First-principles data

orthorhombic WRu2Pt (space group No. 63)
functional: RPA@r2SCAN
formation energy: -0.26 eV per atom

orthorhombic LaO3 (space group No. 63), (001) facet, 8.3 Å thick film
functional: r2SCAN meta-GGA
electron affinity: 3.62 eV

Co2CuAgAl4 (space group C222)
functional: MS-B86bl
formation energy: -0.32 eV per atom

hexagonal Sr2RuGa3 (space group No. 194), (10-10) facet, 14.9 Å thick film
functional: r2SCAN+rVV10
density of states within about 0.2 eV of the Fermi level: 0.543 states/eV per atom

YPd2Sb, (11-20) thin film, around 11 Å in thickness, indices relative to the ordered structure's axes, outermost Pd exchanged for Ag
functional: SG4
work function: 4.15 eV

orthorhombic RbH3O2 (space group No. 36)
functional: SOGGA
calculated widest gap near the Fermi level: 4.196 eV
calculated gap between filled and empty levels: 4.196 eV

orthorhombic Nb5Au (space group No. 65), (100) facet, 4.6 Å thick film
functional: r2SCAN meta-GGA
work function: 4.33 eV

monoclinic TlHfSe2Cl (space group No. 11), (010) facet, 11.3 Å thick film
functional: r2SCAN meta-GGA
ionization energy: 5.73 eV